PBE predicts that a silicon-for-gallium substitution (SiGa) in In2GaSb3 (I-4m2, no. 119) (1 in 5) has an a of 4.589 Å, a unit-cell parameter c of 19.62 Å, an avg. dopant–NN distance (4 neighbors) of 2.682 Å and a ΔV_atom/V_atom of 0.190 %.

PBE predicts that a (001)-oriented surface of B1 scandium antimonide (17.6 Å film) has a density of electronic states g(E) within roughly 0.2 eV on either side of the Fermi level of 0.181 states/eV per atom.